Relaxed structures from a DFT study of a neutral S atom on As's site in clean GaAs(001)-c(4×4)β

They can include metastable forms and reference structures, such as a clean host or a free molecule. Learned potentials proposed many of the starting structures, and made any amorphous part.

A slab (As61Ga48H12S), relaxed in r2SCAN+rVV10 with the first 28 atoms held:
122
Lattice="11.2954 0 0 0 11.2954 0 0 0 32.5" pbc="T T F"
H 3.413 0.589 6
H 9.061 0.589 6
H 5.058 2.235 6
H 10.706 2.235 6
H 0.589 3.413 6
H 6.237 3.413 6
H 3.413 6.237 6
H 9.061 6.237 6
H 5.058 7.882 6
H 10.706 7.882 6
H 0.589 9.061 6
H 6.237 9.061 6
As 4.236 1.412 6.994
As 9.883 1.412 6.994
As 1.412 4.236 6.994
As 7.06 4.236 6.994
As 4.236 7.06 6.994
As 9.883 7.06 6.994
As 1.412 9.883 6.994
As 7.06 9.883 6.994
Ga 0 0 8.406
Ga 5.648 0 8.406
Ga 2.824 2.824 8.406
Ga 8.472 2.824 8.406
Ga 0 5.648 8.406
Ga 5.648 5.648 8.406
Ga 2.824 8.472 8.406
Ga 8.472 8.472 8.406
As 1.424 1.373 9.814
As 7.071 1.373 9.82
As 4.197 4.247 9.82
As 9.845 4.247 9.817
As 1.423 7.021 9.82
As 7.071 7.021 9.813
As 4.197 9.895 9.816
As 9.845 9.894 9.82
Ga 5.61 2.785 11.202
Ga 11.26 2.784 11.193
Ga 5.611 8.433 11.191
Ga 11.258 8.434 11.202
Ga 2.75 5.574 11.267
Ga 8.395 5.575 11.259
Ga 2.749 11.222 11.261
Ga 8.397 11.221 11.267
As 4.188 1.364 12.621
As 9.845 1.368 12.62
As 4.196 7.019 12.618
As 9.833 7.014 12.62
As 1.345 4.164 12.664
As 6.994 4.175 12.664
As 1.349 9.82 12.665
As 6.989 9.813 12.662
Ga 8.435 2.771 14.047
Ga 11.226 5.596 14.047
Ga 2.779 2.759 14.058
Ga 5.587 5.609 14.056
Ga 2.791 8.419 14.053
Ga 8.422 8.41 14.056
Ga 5.578 11.24 14.053
Ga 11.238 11.252 14.057
As 7.013 1.357 15.434
As 1.362 7.001 15.434
As 1.365 1.353 15.477
As 4.179 4.19 15.461
As 9.828 4.186 15.482
As 7.008 7.005 15.479
As 4.181 9.833 15.489
As 9.823 9.834 15.461
Ga 5.607 2.762 16.844
Ga 11.256 8.411 16.844
Ga 11.249 2.769 16.889
Ga 2.752 5.599 16.861
Ga 8.412 5.594 16.898
Ga 5.601 8.416 16.904
Ga 2.764 11.241 16.911
Ga 8.407 11.254 16.861
As 9.834 1.341 18.294
As 4.2 1.39 18.277
As 1.376 4.178 18.3
As 6.994 4.165 18.294
As 4.153 6.991 18.284
As 9.847 7.018 18.287
As 1.326 9.812 18.284
As 7.021 9.859 18.291
Ga 8.391 2.726 19.684
Ga 2.813 2.793 19.729
Ga 5.52 5.531 19.691
Ga 11.283 5.623 19.683
Ga 2.74 8.409 19.695
Ga 8.484 8.49 19.691
Ga 11.216 11.202 19.728
Ga 5.601 11.275 19.695
As 7.017 6.996 20.911
As 1.365 1.351 21.02
S 9.873 4.139 20.987
As 4.112 9.9 21.041
As 7.017 1.359 21.18
As 4.179 4.166 21.245
As 1.357 6.995 21.18
As 9.847 9.833 21.246
Ga 8.436 5.576 22.244
Ga 5.588 8.429 22.253
Ga 0.032 2.686 22.54
Ga 2.722 11.289 22.557
Ga 8.495 0.072 22.666
Ga 5.503 2.602 22.667
Ga 2.643 5.515 22.665
Ga 0.115 8.509 22.668
As 7.153 4.234 23.783
As 9.779 6.858 23.784
As 4.285 7.119 23.808
As 6.893 9.729 23.814
As 3.978 1.376 24.135
As 10.025 1.353 24.09
As 1.367 3.984 24.092
As 1.343 10.031 24.136
As 8.925 3.272 25.23
As 10.743 5.087 25.23
As 6.133 6.082 25.163
As 7.928 7.874 25.162
As 3.285 8.911 25.238
As 5.097 10.73 25.238

A slab (As61Ga48H12S), relaxed in r2SCAN+rVV10 with the first 28 atoms held:
122
Lattice="11.2954 0 0 0 11.2954 0 0 0 32.5" pbc="T T F"
H 3.413 0.589 6
H 9.061 0.589 6
H 5.058 2.235 6
H 10.706 2.235 6
H 0.589 3.413 6
H 6.237 3.413 6
H 3.413 6.237 6
H 9.061 6.237 6
H 5.058 7.882 6
H 10.706 7.882 6
H 0.589 9.061 6
H 6.237 9.061 6
As 4.236 1.412 6.994
As 9.883 1.412 6.994
As 1.412 4.236 6.994
As 7.06 4.236 6.994
As 4.236 7.06 6.994
As 9.883 7.06 6.994
As 1.412 9.883 6.994
As 7.06 9.883 6.994
Ga 0 0 8.406
Ga 5.648 0 8.406
Ga 2.824 2.824 8.406
Ga 8.472 2.824 8.406
Ga 0 5.648 8.406
Ga 5.648 5.648 8.406
Ga 2.824 8.472 8.406
Ga 8.472 8.472 8.406
As 1.423 1.373 9.813
As 7.07 1.373 9.822
As 4.197 4.247 9.821
As 9.845 4.246 9.814
As 1.423 7.021 9.821
As 7.071 7.021 9.812
As 4.197 9.895 9.814
As 9.845 9.894 9.821
Ga 5.609 2.787 11.205
Ga 11.258 2.785 11.191
Ga 5.61 8.433 11.189
Ga 11.258 8.433 11.204
Ga 2.749 5.573 11.27
Ga 8.397 5.573 11.255
Ga 2.748 11.221 11.258
Ga 8.398 11.22 11.271
As 4.183 1.363 12.621
As 9.846 1.371 12.62
As 4.197 7.021 12.618
As 9.833 7.008 12.619
As 1.339 4.164 12.664
As 6.998 4.178 12.664
As 1.351 9.822 12.665
As 6.988 9.808 12.663
Ga 8.438 2.774 14.049
Ga 5.575 11.238 14.049
Ga 2.77 2.756 14.057
Ga 5.594 5.615 14.054
Ga 11.224 5.594 14.054
Ga 2.789 8.418 14.054
Ga 8.419 8.398 14.054
Ga 11.243 11.257 14.057
As 7.01 1.355 15.427
As 4.178 4.193 15.441
As 1.362 7.003 15.436
As 9.827 9.827 15.441
As 1.362 1.355 15.493
As 9.826 4.184 15.492
As 7.009 7.003 15.496
As 4.179 9.834 15.492
Ga 5.598 2.769 16.823
Ga 2.761 5.594 16.85
Ga 11.25 8.416 16.84
Ga 8.412 11.242 16.832
Ga 11.246 2.775 16.913
Ga 8.416 5.59 16.922
Ga 5.594 8.421 16.914
Ga 2.765 11.235 16.922
As 9.814 1.306 18.283
As 4.199 1.412 18.282
As 6.969 4.141 18.294
As 1.389 4.198 18.293
As 4.15 6.989 18.287
As 9.864 7.024 18.286
As 1.323 9.809 18.292
As 7.039 9.866 18.295
Ga 2.788 2.796 19.736
Ga 8.43 2.75 19.665
Ga 5.528 5.539 19.692
Ga 11.269 5.602 19.704
Ga 2.74 8.408 19.703
Ga 8.483 8.471 19.692
Ga 11.223 11.214 19.736
Ga 5.58 11.261 19.664
As 7.006 7.004 20.929
As 9.888 4.102 21.049
As 4.12 9.911 21.047
As 1.358 1.357 21.051
S 7.005 1.357 21.112
As 4.181 4.166 21.237
As 1.358 7.005 21.187
As 9.829 9.844 21.237
Ga 5.571 8.42 22.249
Ga 8.438 5.591 22.256
Ga 11.292 2.722 22.541
Ga 2.718 11.288 22.544
Ga 8.481 0.074 22.666
Ga 5.531 2.642 22.667
Ga 2.618 5.501 22.692
Ga 0.095 8.507 22.692
As 7.146 4.268 23.806
As 9.743 6.885 23.823
As 4.267 7.128 23.818
As 6.862 9.743 23.8
As 4.025 1.363 24.093
As 9.987 1.352 24.092
As 1.372 3.958 24.138
As 1.343 10.05 24.138
As 8.913 3.278 25.248
As 10.738 5.084 25.246
As 6.1 6.116 25.194
As 7.903 7.906 25.193
As 3.274 8.924 25.245
As 5.1 10.73 25.247

A slab (As61Ga48H12S, net moment 1 μB), relaxed in r2SCAN+rVV10 with the first 28 atoms held:
122
Lattice="11.2954 0 0 0 11.2954 0 0 0 32.5" pbc="T T F"
H 3.413 0.589 6
H 9.061 0.589 6
H 5.058 2.235 6
H 10.706 2.235 6
H 0.589 3.413 6
H 6.237 3.413 6
H 3.413 6.237 6
H 9.061 6.237 6
H 5.058 7.882 6
H 10.706 7.882 6
H 0.589 9.061 6
H 6.237 9.061 6
As 4.236 1.412 6.994
As 9.883 1.412 6.994
As 1.412 4.236 6.994
As 7.06 4.236 6.994
As 4.236 7.06 6.994
As 9.883 7.06 6.994
As 1.412 9.883 6.994
As 7.06 9.883 6.994
Ga 0 0 8.406
Ga 5.648 0 8.406
Ga 2.824 2.824 8.406
Ga 8.472 2.824 8.406
Ga 0 5.648 8.406
Ga 5.648 5.648 8.406
Ga 2.824 8.472 8.406
Ga 8.472 8.472 8.406
As 1.423 1.373 9.814
As 7.07 1.373 9.822
As 4.197 4.247 9.821
As 9.845 4.246 9.814
As 1.423 7.021 9.821
As 7.071 7.021 9.813
As 4.197 9.895 9.814
As 9.845 9.894 9.821
Ga 5.609 2.786 11.204
Ga 11.258 2.786 11.192
Ga 5.61 8.433 11.19
Ga 11.258 8.433 11.204
Ga 2.748 5.573 11.27
Ga 8.397 5.573 11.256
Ga 2.749 11.221 11.258
Ga 8.398 11.221 11.27
As 4.184 1.362 12.621
As 9.844 1.371 12.621
As 4.195 7.021 12.618
As 9.834 7.008 12.619
As 1.339 4.165 12.665
As 6.997 4.176 12.663
As 1.351 9.821 12.666
As 6.988 9.809 12.663
Ga 2.77 2.756 14.055
Ga 8.436 2.774 14.051
Ga 5.592 5.614 14.053
Ga 11.224 5.596 14.056
Ga 2.789 8.417 14.056
Ga 8.42 8.399 14.053
Ga 5.577 11.238 14.051
Ga 11.243 11.257 14.055
As 7.009 1.355 15.433
As 4.177 4.192 15.442
As 1.362 7.003 15.442
As 9.828 9.828 15.442
As 1.362 1.355 15.49
As 9.825 4.186 15.493
As 7.009 7.003 15.491
As 4.181 9.833 15.494
Ga 5.594 2.769 16.827
Ga 11.25 8.42 16.845
Ga 8.416 11.242 16.836
Ga 11.246 2.775 16.91
Ga 2.759 5.591 16.854
Ga 8.413 5.593 16.921
Ga 5.597 8.417 16.912
Ga 2.764 11.237 16.919
As 9.821 1.308 18.285
As 4.192 1.411 18.285
As 6.965 4.147 18.294
As 1.385 4.192 18.297
As 4.153 6.985 18.286
As 9.86 7.027 18.286
As 1.326 9.816 18.296
As 7.042 9.86 18.293
Ga 2.78 2.79 19.747
Ga 8.429 2.755 19.656
Ga 5.523 5.537 19.702
Ga 11.262 5.602 19.699
Ga 2.746 8.408 19.697
Ga 8.487 8.473 19.702
Ga 11.23 11.221 19.746
Ga 5.582 11.257 19.655
As 7.006 7.004 20.937
As 4.128 9.906 21.046
As 1.357 1.358 21.086
S 7.007 1.355 21.083
As 9.877 4.109 21.051
As 4.174 4.157 21.246
As 1.358 7.005 21.172
As 9.836 9.854 21.245
Ga 8.426 5.588 22.274
Ga 5.581 8.423 22.262
Ga 11.276 2.743 22.555
Ga 2.732 11.27 22.555
Ga 8.475 0.098 22.659
Ga 5.539 2.622 22.665
Ga 2.607 5.504 22.685
Ga 0.105 8.504 22.687
As 7.122 4.271 23.827
As 9.734 6.906 23.824
As 4.275 7.112 23.817
As 6.881 9.746 23.811
As 4.057 1.322 24.108
As 9.952 1.396 24.109
As 1.336 3.999 24.154
As 1.377 10.012 24.152
As 6.099 6.133 25.223
As 7.901 7.912 25.219
As 8.909 3.305 25.285
As 10.719 5.11 25.273
As 3.292 8.902 25.27
As 5.104 10.708 25.28

A slab (As61Ga48H12S), relaxed in r2SCAN+rVV10 with the first 28 atoms held:
122
Lattice="11.2954 0 0 0 11.2954 0 0 0 32.5" pbc="T T F"
H 3.413 0.589 6
H 9.061 0.589 6
H 5.058 2.235 6
H 10.706 2.235 6
H 0.589 3.413 6
H 6.237 3.413 6
H 3.413 6.237 6
H 9.061 6.237 6
H 5.058 7.882 6
H 10.706 7.882 6
H 0.589 9.061 6
H 6.237 9.061 6
As 4.236 1.412 6.994
As 9.883 1.412 6.994
As 1.412 4.236 6.994
As 7.06 4.236 6.994
As 4.236 7.06 6.994
As 9.883 7.06 6.994
As 1.412 9.883 6.994
As 7.06 9.883 6.994
Ga 0 0 8.406
Ga 5.648 0 8.406
Ga 2.824 2.824 8.406
Ga 8.472 2.824 8.406
Ga 0 5.648 8.406
Ga 5.648 5.648 8.406
Ga 2.824 8.472 8.406
Ga 8.472 8.472 8.406
As 1.424 1.374 9.814
As 7.072 1.37 9.82
As 4.194 4.247 9.821
As 9.848 4.245 9.815
As 1.422 7.02 9.82
As 7.069 7.024 9.814
As 4.197 9.896 9.814
As 9.844 9.893 9.821
Ga 5.609 2.784 11.197
Ga 11.263 2.786 11.196
Ga 5.61 8.439 11.194
Ga 11.258 8.433 11.202
Ga 2.744 5.573 11.272
Ga 8.398 5.574 11.251
Ga 2.748 11.221 11.259
Ga 8.396 11.217 11.272
As 4.188 1.364 12.618
As 9.845 1.369 12.617
As 4.193 7.023 12.615
As 9.831 7.008 12.616
As 1.341 4.164 12.678
As 6.998 4.174 12.652
As 1.35 9.821 12.662
As 6.986 9.813 12.677
Ga 8.434 2.773 14.039
Ga 5.593 5.609 14.036
Ga 2.782 2.752 14.063
Ga 11.217 5.6 14.06
Ga 2.788 8.421 14.053
Ga 8.425 8.395 14.058
Ga 5.571 11.25 14.064
Ga 11.241 11.254 14.054
As 7.024 1.369 15.446
As 1.36 7.004 15.433
As 9.824 9.829 15.441
As 1.363 1.354 15.479
As 4.193 4.204 15.452
As 9.819 4.168 15.495
As 6.992 6.993 15.488
As 4.179 9.833 15.491
Ga 5.587 2.76 16.836
Ga 11.244 8.414 16.839
Ga 11.258 2.766 16.91
Ga 2.75 5.592 16.852
Ga 8.428 5.609 16.895
Ga 5.599 8.424 16.912
Ga 2.767 11.246 16.913
Ga 8.41 11.231 16.851
As 9.808 1.331 18.263
As 4.207 1.401 18.295
As 1.388 4.194 18.287
S 6.989 4.152 18.265
As 4.156 6.98 18.268
As 9.853 7.016 18.296
As 1.323 9.812 18.283
As 7.021 9.857 18.291
Ga 8.427 2.719 19.715
Ga 2.786 2.792 19.734
Ga 5.512 5.548 19.709
Ga 11.282 5.605 19.707
Ga 2.738 8.406 19.708
Ga 8.483 8.488 19.696
Ga 11.21 11.216 19.736
Ga 5.599 11.264 19.707
As 7.023 6.986 20.917
As 1.358 1.349 21.039
As 9.884 4.127 21.024
As 4.108 9.897 21.037
As 6.989 1.372 21.158
As 4.183 4.151 21.23
As 1.358 7.009 21.171
As 9.841 9.838 21.242
Ga 5.57 8.414 22.241
Ga 8.428 5.572 22.278
Ga 11.279 2.707 22.528
Ga 2.719 11.287 22.55
Ga 8.502 0.101 22.661
Ga 5.517 2.623 22.693
Ga 2.63 5.518 22.663
Ga 0.098 8.502 22.68
As 7.124 4.273 23.833
As 9.742 6.888 23.814
As 4.277 7.118 23.814
As 6.887 9.732 23.783
As 10.039 1.332 24.117
As 3.971 1.378 24.125
As 1.381 3.963 24.091
As 1.336 10.039 24.13
As 8.934 3.275 25.236
As 10.752 5.09 25.222
As 6.116 6.122 25.213
As 7.91 7.916 25.198
As 3.28 8.919 25.229
As 5.102 10.73 25.215

A slab (As61Ga48H12S, net moment 0.9 μB), relaxed in r2SCAN+rVV10 with the first 28 atoms held:
122
Lattice="11.2954 0 0 0 11.2954 0 0 0 32.5" pbc="T T F"
H 3.413 0.589 6
H 9.061 0.589 6
H 5.058 2.235 6
H 10.706 2.235 6
H 0.589 3.413 6
H 6.237 3.413 6
H 3.413 6.237 6
H 9.061 6.237 6
H 5.058 7.882 6
H 10.706 7.882 6
H 0.589 9.061 6
H 6.237 9.061 6
As 4.236 1.412 6.994
As 9.883 1.412 6.994
As 1.412 4.236 6.994
As 7.06 4.236 6.994
As 4.236 7.06 6.994
As 9.883 7.06 6.994
As 1.412 9.883 6.994
As 7.06 9.883 6.994
Ga 0 0 8.406
Ga 5.648 0 8.406
Ga 2.824 2.824 8.406
Ga 8.472 2.824 8.406
Ga 0 5.648 8.406
Ga 5.648 5.648 8.406
Ga 2.824 8.472 8.406
Ga 8.472 8.472 8.406
As 1.422 1.374 9.813
As 7.069 1.373 9.828
As 4.198 4.248 9.821
As 9.847 4.244 9.813
As 1.422 7.022 9.828
As 7.071 7.021 9.809
As 4.194 9.897 9.813
As 9.844 9.893 9.821
Ga 5.604 2.79 11.21
Ga 11.258 2.784 11.193
Ga 8.396 5.573 11.246
Ga 5.61 8.434 11.178
Ga 11.253 8.438 11.21
Ga 2.752 5.57 11.275
Ga 2.747 11.223 11.259
Ga 8.4 11.217 11.276
As 4.185 1.363 12.62
As 9.842 1.371 12.62
As 4.203 7.035 12.623
As 9.823 6.996 12.625
As 1.34 4.165 12.664
As 7.01 4.183 12.669
As 1.348 9.822 12.664
As 6.972 9.803 12.667
Ga 5.576 5.597 14.041
Ga 8.432 8.419 14.041
Ga 2.776 2.76 14.056
Ga 8.434 2.765 14.06
Ga 11.23 5.595 14.06
Ga 2.781 8.418 14.06
Ga 5.577 11.248 14.06
Ga 11.235 11.253 14.056
As 7.009 1.355 15.439
As 1.361 7.003 15.439
As 1.361 1.354 15.479
As 4.187 4.196 15.458
As 9.815 4.197 15.481
S 7.009 7.001 15.467
As 4.189 9.822 15.481
As 9.816 9.824 15.458
Ga 5.593 2.758 16.85
Ga 11.259 8.423 16.85
Ga 11.245 2.77 16.916
Ga 2.75 5.588 16.859
Ga 8.42 5.586 16.942
Ga 5.588 8.425 16.934
Ga 2.765 11.239 16.925
Ga 8.416 11.254 16.859
As 9.824 1.329 18.285
As 4.188 1.389 18.284
As 1.385 4.185 18.292
As 6.965 4.162 18.28
As 4.163 6.967 18.275
As 9.849 7.045 18.274
As 1.325 9.821 18.292
As 7.042 9.845 18.281
Ga 8.415 2.749 19.693
Ga 5.52 5.523 19.72
Ga 11.258 5.597 19.694
Ga 2.75 8.413 19.693
Ga 8.489 8.487 19.72
Ga 5.594 11.261 19.692
Ga 2.784 2.781 19.754
Ga 11.225 11.228 19.754
As 7.005 7.004 20.929
As 9.892 4.117 21.039
As 4.115 9.894 21.037
As 1.357 1.357 21.094
As 7.005 1.357 21.139
As 1.357 7.005 21.14
As 4.156 4.158 21.258
As 9.851 9.853 21.258
Ga 8.426 5.582 22.262
Ga 5.582 8.428 22.257
Ga 11.269 2.741 22.57
Ga 2.739 11.268 22.571
Ga 8.497 0.121 22.666
Ga 5.512 2.595 22.666
Ga 2.592 5.51 22.667
Ga 0.119 8.498 22.667
As 7.095 4.283 23.803
As 9.726 6.913 23.802
As 4.282 7.098 23.798
As 6.91 9.728 23.799
As 4.025 1.329 24.149
As 9.983 1.386 24.149
As 1.328 4.025 24.151
As 1.385 9.983 24.15
As 6.104 6.112 25.219
As 7.898 7.905 25.217
As 8.878 3.315 25.261
As 10.694 5.131 25.261
As 3.316 8.877 25.26
As 5.131 10.695 25.26

A slab (As61Ga48H12S), relaxed in r2SCAN+rVV10 with the first 28 atoms held:
122
Lattice="11.2954 0 0 0 11.2954 0 0 0 32.5" pbc="T T F"
H 3.413 0.589 6
H 9.061 0.589 6
H 5.058 2.235 6
H 10.706 2.235 6
H 0.589 3.413 6
H 6.237 3.413 6
H 3.413 6.237 6
H 9.061 6.237 6
H 5.058 7.882 6
H 10.706 7.882 6
H 0.589 9.061 6
H 6.237 9.061 6
As 4.236 1.412 6.994
As 9.883 1.412 6.994
As 1.412 4.236 6.994
As 7.06 4.236 6.994
As 4.236 7.06 6.994
As 9.883 7.06 6.994
As 1.412 9.883 6.994
As 7.06 9.883 6.994
Ga 0 0 8.406
Ga 5.648 0 8.406
Ga 2.824 2.824 8.406
Ga 8.472 2.824 8.406
Ga 0 5.648 8.406
Ga 5.648 5.648 8.406
Ga 2.824 8.472 8.406
Ga 8.472 8.472 8.406
As 1.425 1.374 9.813
As 7.072 1.371 9.818
As 4.197 4.247 9.816
As 9.845 4.246 9.823
As 1.421 7.023 9.818
As 7.07 7.019 9.812
As 4.198 9.894 9.824
As 9.845 9.894 9.818
Ga 5.61 2.785 11.19
Ga 11.265 2.78 11.199
Ga 5.615 8.426 11.197
Ga 11.256 8.434 11.202
Ga 2.749 5.573 11.258
Ga 8.39 5.576 11.264
Ga 2.745 11.227 11.266
Ga 8.399 11.22 11.268
As 4.202 1.372 12.627
As 9.845 1.371 12.617
As 4.182 7.009 12.626
As 9.832 7.009 12.615
As 1.351 4.179 12.671
As 6.988 4.158 12.669
As 1.35 9.821 12.661
As 6.989 9.81 12.659
Ga 2.76 2.741 14.045
Ga 5.608 5.621 14.044
Ga 8.447 2.772 14.058
Ga 11.214 5.595 14.058
Ga 2.79 8.429 14.058
Ga 8.417 8.399 14.051
Ga 5.578 11.23 14.058
Ga 11.243 11.259 14.053
As 7.004 1.362 15.419
S 4.182 4.187 15.424
As 1.37 6.995 15.419
As 9.824 9.83 15.439
As 1.37 1.362 15.493
As 9.827 4.186 15.49
As 7.002 6.995 15.494
As 4.181 9.833 15.49
Ga 11.252 8.416 16.849
Ga 5.614 2.749 16.861
Ga 11.239 2.767 16.913
Ga 2.747 5.608 16.869
Ga 8.42 5.596 16.924
Ga 5.603 8.425 16.915
Ga 2.762 11.231 16.923
Ga 8.412 11.245 16.858
As 9.818 1.324 18.278
As 4.178 1.403 18.27
As 1.403 4.175 18.276
As 6.973 4.166 18.278
As 4.17 6.975 18.271
As 9.864 7.028 18.279
As 1.322 9.813 18.285
As 7.027 9.86 18.287
Ga 8.404 2.731 19.696
Ga 5.526 5.527 19.715
Ga 11.282 5.609 19.695
Ga 2.735 8.4 19.697
Ga 8.488 8.484 19.7
Ga 11.216 11.217 19.742
Ga 5.608 11.283 19.696
Ga 2.797 2.792 19.757
As 7.01 7.007 20.924
As 9.901 4.112 21.015
As 4.113 9.901 21.015
As 1.357 1.354 21.054
As 7.005 1.36 21.165
As 1.362 7.003 21.165
As 9.843 9.842 21.245
As 4.17 4.169 21.254
Ga 8.441 5.58 22.249
Ga 5.584 8.441 22.247
Ga 11.282 2.727 22.545
Ga 2.728 11.279 22.547
Ga 8.5 0.099 22.673
Ga 5.516 2.614 22.679
Ga 2.615 5.513 22.679
Ga 0.101 8.499 22.672
As 7.124 4.278 23.799
As 9.738 6.892 23.805
As 4.28 7.123 23.796
As 6.893 9.737 23.807
As 10.028 1.349 24.124
As 3.982 1.367 24.124
As 1.368 3.98 24.125
As 1.35 10.025 24.125
As 8.909 3.286 25.234
As 10.728 5.101 25.235
As 6.106 6.106 25.199
As 7.901 7.899 25.201
As 3.287 8.905 25.235
As 5.101 10.725 25.235

A slab (As61Ga48H12S, net moment 0.9 μB), relaxed in r2SCAN+rVV10 with the first 28 atoms held:
122
Lattice="11.2954 0 0 0 11.2954 0 0 0 32.5" pbc="T T F"
H 3.413 0.589 6
H 9.061 0.589 6
H 5.058 2.235 6
H 10.706 2.235 6
H 0.589 3.413 6
H 6.237 3.413 6
H 3.413 6.237 6
H 9.061 6.237 6
H 5.058 7.882 6
H 10.706 7.882 6
H 0.589 9.061 6
H 6.237 9.061 6
As 4.236 1.412 6.994
As 9.883 1.412 6.994
As 1.412 4.236 6.994
As 7.06 4.236 6.994
As 4.236 7.06 6.994
As 9.883 7.06 6.994
As 1.412 9.883 6.994
As 7.06 9.883 6.994
Ga 0 0 8.406
Ga 5.648 0 8.406
Ga 2.824 2.824 8.406
Ga 8.472 2.824 8.406
Ga 0 5.648 8.406
Ga 5.648 5.648 8.406
Ga 2.824 8.472 8.406
Ga 8.472 8.472 8.406
As 1.425 1.371 9.813
As 7.072 1.374 9.82
As 4.197 4.245 9.829
As 9.845 4.247 9.81
As 1.422 7.019 9.82
As 7.069 7.023 9.812
As 4.197 9.895 9.813
As 9.846 9.894 9.829
Ga 5.615 2.779 11.21
Ga 11.258 2.786 11.181
Ga 8.396 5.572 11.246
Ga 5.608 8.434 11.191
Ga 11.263 8.428 11.21
Ga 2.743 5.577 11.275
Ga 2.751 11.219 11.26
Ga 8.393 11.226 11.275
As 4.189 1.359 12.62
As 9.856 1.38 12.626
As 4.194 7.02 12.617
As 9.821 7 12.625
As 1.331 4.151 12.67
As 7.007 4.186 12.669
As 1.353 9.817 12.665
As 6.986 9.813 12.661
Ga 8.422 2.758 14.047
Ga 11.237 5.607 14.047
Ga 2.782 2.755 14.056
Ga 5.584 5.609 14.054
Ga 2.787 8.412 14.059
Ga 8.42 8.412 14.054
Ga 5.582 11.242 14.059
Ga 11.241 11.247 14.056
As 4.181 4.187 15.443
As 9.825 9.832 15.443
As 1.354 1.362 15.466
As 7.018 1.362 15.455
S 9.823 4.187 15.479
As 1.354 6.994 15.455
As 7.018 6.994 15.466
As 4.181 9.831 15.494
Ga 11.263 2.75 16.932
Ga 5.585 2.766 16.85
Ga 2.77 5.588 16.859
Ga 8.392 5.614 16.942
Ga 5.607 8.409 16.92
Ga 11.25 8.431 16.85
Ga 2.76 11.244 16.925
Ga 8.416 11.233 16.86
As 9.806 1.338 18.279
As 4.189 1.389 18.285
As 6.995 4.134 18.281
As 1.375 4.203 18.284
As 4.154 6.985 18.283
As 9.877 7.016 18.274
As 1.325 9.821 18.292
As 7.024 9.856 18.29
Ga 8.412 2.741 19.72
Ga 2.777 2.777 19.745
Ga 5.529 5.528 19.695
Ga 11.266 5.6 19.72
Ga 2.743 8.409 19.704
Ga 8.485 8.478 19.696
Ga 11.23 11.234 19.746
Ga 5.598 11.27 19.704
As 7.008 7.001 20.919
As 4.113 9.896 21.039
As 1.357 1.358 21.093
As 9.895 4.115 21.053
As 7.003 1.355 21.162
As 4.159 4.16 21.238
As 1.36 7.007 21.162
As 9.85 9.85 21.239
Ga 5.585 8.425 22.246
Ga 8.422 5.586 22.264
Ga 11.274 2.736 22.579
Ga 2.739 11.269 22.573
Ga 8.505 0.11 22.668
Ga 5.502 2.603 22.668
Ga 2.603 5.503 22.668
Ga 0.112 8.507 22.669
As 7.09 4.287 23.806
As 9.723 6.918 23.804
As 4.287 7.098 23.793
As 6.911 9.723 23.794
As 4.021 1.331 24.152
As 9.988 1.38 24.155
As 1.335 4.021 24.157
As 1.383 9.987 24.154
As 6.099 6.115 25.219
As 7.896 7.913 25.218
As 8.881 3.315 25.26
As 10.694 5.128 25.26
As 3.319 8.876 25.256
As 5.133 10.692 25.255
